DFT results

Compound, Space group, Case, Functional, Electronic density of states near the Fermi level (within about 0.2 eV) [states/eV per atom]
Ca2Ni, I4/mcm, cell parameters taken from Ca2Rh, HISS+SOC, 0.437